Formula; Space group; Theory; Remark; ΔHf [eV atom⁻¹]
InAl2; P-3m1; WC; -; 0.14
Pt-Li compound PtLi8; I4/mmm, No. 139; r2SCAN; -; -0.19
FeAlSi2; Cmcm; PET-OMat-S (machine-learned potential); -; -0.30
Co-Mn-Al compound Co2MnAl4; I4mm, No. 107; vdW-DF-cx; "not the ground state; doubtful: it includes the strain energy of another functional's geometry"; -0.25